Computed values

* InGaZnO4 in a low-density amorphous state at 5.24 g/cm³, In atom (bonded to 5 O at 2.07 to 2.22 Å), quenched sample no. 8, free of defects: r2SCAN with semicore states (remark: such values missed their lab check, which had only other elements; a learned potential made the glass) quadrupole coupling C_Q of ¹¹⁵In 283 MHz
* amorphous indium gallium zinc oxide with an atomic ratio of In:Ga:Zn = 5:1:3, In atom (bonded to 6 O at 2.09 to 2.40 Å), quenched sample no. 4, free of defects: r2SCAN with semicore states (remark: such values missed their lab check, which had only other elements; a learned potential made the glass) quadrupole coupling C_Q of ¹¹⁵In -307 MHz
* amorphous indium gallium zinc oxide with an atomic ratio of In:Ga:Zn = 10:1:1, In atom (bonded to 6 O; 3.98 Å from the defect) at interstitial H (charge -1; as H on metal; nearest metals In at 1.9 Å, In at 1.9 Å, In at 2.4 Å, Zn at 2.7 Å and In at 3.0 Å): LAK on r2SCAN geometries (remark: such values missed their lab check, which had only other elements; a learned potential made the glass; usually not the lowest form at this charge; the sign means little, as η is near 1) quadrupole coupling C_Q of ¹¹⁵In -112 MHz
* amorphous indium gallium zinc oxide with an atomic ratio of In:Ga:Zn = 3:2:1, In atom (neighbours O at 2.01, 2.06, 2.11 and 2.15 Å; nearest metal Ga at 3.27 Å; 3.5 Å from the defect) at interstitial H (charge +1; as a hydroxyl; nearest metals Ga at 2.4 Å, Ga at 2.7 Å, In at 2.8 Å, Ga at 3.1 Å and Ga at 3.4 Å): r²SCAN (remark: such values missed their lab check, which had only other elements; a learned potential made the glass) quadrupole coupling C_Q of ¹¹⁵In -347 MHz, field-gradient asymmetry η 0.46